Computed values

C<sub>2</sub>Re (P6<sub>3</sub>/mmc); PET-OMAD-S (machine-learned potential); minimum optical phonon frequency ω<sub>min</sub> at the Γ point (imaginary modes negative) -186.1 cm-1
wurtzite InAs (P63mc); DFT (PBEsol); minimum optical phonon frequency ω<sub>min</sub> at the Γ point (imaginary modes negative) 36.09 cm-1
Ca2ScNbO6 (I4/m); CHGNet 0.3.0+D3(BJ) (machine-learned potential); minimum optical phonon frequency ω<sub>min</sub> at the Γ point (imaginary modes negative) -143.2 cm-1
Li<sub>2</sub>Pb (Fd-3m), constrained to the Ga<sub>2</sub>Pb lattice; DFT (PBE); minimum optical phonon frequency ω<sub>min</sub> at the Γ point (imaginary modes negative) -89.76 cm-1